{"compound": "NaCaBr2Cl", "space_group": "Cmcm", "method": "r²SCAN+rVV10", "ΔEf [eV/atom]": -2.23}
{"compound": "Cl4I2K2Ti", "space_group": "I4/mmm, No. 139", "method": "r²SCAN+rVV10", "ΔEf [eV/atom]": -1.82}
{"compound": "Sc4SnCBi", "space_group": "Cmcm", "method": "DFT-r2SCAN", "ΔEf [eV/atom]": -0.85}
{"compound": "AgPb2IrO6", "space_group": "R3", "method": "DFT-r2SCAN", "ΔEf [eV/atom]": -0.86}